{"formula": "Cs4NaU3O12", "sg": "Im-3m, no. 229", "xc": "hybrid DFT (HSE06)", "highest O on-site moment magnitude within atom-centered spheres [Bohr magnetons]": 0.14}
{"formula": "K2NF7", "sg": "P-1, no. 2", "xc": "hybrid DFT (HSE06)", "highest F on-site moment magnitude within atom-centered spheres [Bohr magnetons]": 0.49}
{"formula": "Li2SrMnCl8", "sg": "P-1, no. 2", "xc": "hybrid DFT (HSE06)", "highest Mn on-site moment magnitude within atom-centered spheres [Bohr magnetons]": 3.17}
{"formula": "C10H16Cl4CuN2", "sg": "P1", "xc": "hybrid DFT (HSE06)", "highest Cu on-site moment magnitude within atom-centered spheres [Bohr magnetons]": 0.66}
{"formula": "Fr2FeF6", "sg": "I4/mmm, no. 139", "xc": "hybrid DFT (HSE06)", "highest Fe on-site moment magnitude within atom-centered spheres [Bohr magnetons]": 3.26}
{"formula": "Sr3LaMn4O12", "sg": "Pmm2, no. 25", "xc": "hybrid DFT (HSE06)", "highest Mn on-site moment magnitude within atom-centered spheres [Bohr magnetons]": 2.84}
{"formula": "Ni2CoFe3(PO4)6", "sg": "R3, no. 146", "xc": "hybrid DFT (HSE06)", "highest Fe on-site moment magnitude within atom-centered spheres [Bohr magnetons]": 3.95, "highest Co on-site moment magnitude within atom-centered spheres [Bohr magnetons]": 3.09, "highest Ni on-site moment magnitude within atom-centered spheres [Bohr magnetons]": 1.76}
{"formula": "Cu2SbF8", "sg": "C2/m", "xc": "hybrid DFT (HSE06)", "highest Cu on-site moment magnitude within atom-centered spheres [Bohr magnetons]": 0.44}